DFT results

B2 MnRh | PBEsol (remark: not the ground state; doubtful: the cell's symmetry or starting geometry may have kept it from a lower structure) | density of states N(E) averaged over approximately E_F ± 0.4 eV 1.170 states/eV per atom | maximum atom-resolved spin moment 3.384 μB [experiment: MnRh (tetragonal CuAu (L1_0) type, P4/mmm): ordered moment 2.3 μB (for Mn, 77 K, neutron diffraction)]
Zr5Sb4 (space group P63/mcm), -3% biaxial strain in the (11-20) plane | r²SCAN | density of states N(E) averaged over approximately E_F ± 0.4 eV 0.544 states/eV per atom | mean in-plane normal stress in the tension-positive convention -6.336 GPa
manganese tin sulfide MnSnS4 (space group P2/m), ferromagnetic | BEEF-vdW | density of states N(E) averaged over approximately E_F ± 0.4 eV 0.179 states/eV per atom | spin polarization near E_F -0.78 % | maximum atom-resolved spin moment 3.000 μB
HfTi3Sn2 intermetallic (space group P-3m1) | r²SCAN (remark: doubtful: the average over energy may be far from the value at the Fermi level itself, and can even change the other way) | density of states N(E) averaged over approximately E_F ± 0.4 eV 0.757 states/eV per atom